{"compound": "hexagonal LaPt₂Sn", "space_group": "P6₃/mmc", "method": "PBE", "energy of formation [eV/atom]": -0.93}